Crystal, Space group, Case, Functional, Remark, Result
formation of cyclo[CH2CH2CH2CHCHCH]* and H* from cyclo[CH2CH2CH2CH2CHCH]* on the Ru(10-11) facet, -, -, non-spin-polarized r2SCAN+rVV10//rev-vdW-DF2 in VASP, the same calculation in rev-vdW-DF2 missed its lab check; these minima needn't be the lowest, "activation barrier of the forward step, referenced to the local minimum just before the saddle point 0.041 eV; intrinsic reverse barrier from the local minimum adjoining the transition state on the product side 0.529 eV"
gas-phase dissociative electron attachment e⁻ + SnCl(NMe2) → Sn(NMe2) + Cl⁻, -, -, B2GP-PLYP-D3(BJ)//ωB97X-D3(BJ), not checked against measurements, thermochemical threshold at 0 K 0.60 eV
MoSi2, I4/mmm, "randomly distributed substitutional Si on Mo sites, c = 3.2/100 per lattice site, or 10% relative to Mo sites only, static ions, directional average", PBEsol + Kubo-Greenwood, "not checked against measurements; the true value may be far higher, owing to localization; the host has few or slow carriers, so it may be off severalfold", residual (zero-temperature) resistivity 308 μΩ·cm; concentration-normalised residual resistivity of the defects 97 μΩ cm per % of sites
[TaF5(H2O)2](aq) + F⁻(aq) ⇌ [TaF6]⁻(aq) + 2 H2O, -, -, ωB97M-V/SMD//B3LYP-D4 with 12 explicit outer waters, this method missed its lab check; the method's mean absolute error on like measurements is 1.8 log units, log stability constant (log₁₀ K) at 25 °C 5.5; standard Gibbs free energy of reaction at 25 °C -31.2 kJ/mol